{"compound": "aluminum nitride (AlN)", "system": "Al vacancy defect neighboring Zr incorporated on the Al sublattice, charge -1, spin 1/2, about C1 symmetry, nucleus: Al with 4 N at 1.88 to 1.90 Å, 4.6 Å from the atom with the most spin", "method": "DD-PBE0 on HSE06 geometries", "remark": "the isotropic part lacks core polarization", "isotropic ²⁷Al hyperfine coupling a [MHz]": 5.55, "axial ²⁷Al hyperfine coupling b (A∥ = a + 2b) [MHz]": 1.12}
{"compound": "alpha-aluminum oxide", "system": "Y incorporated on the Al sublattice neighboring C incorporated on the O sublattice, charge +1, spin 1/2, about C1 symmetry, nucleus: Al with 5 O at 1.86 to 1.99 Å and 1 C at 2.10 Å, 2.1 Å from the atom with the most spin", "method": "PBEsol on HSE06 geometries", "remark": "a lower, rearranged state exists; the isotropic part lacks core polarization", "isotropic ²⁷Al hyperfine coupling a [MHz]": 39.1, "axial ²⁷Al hyperfine coupling b (A∥ = a + 2b) [MHz]": 6.29}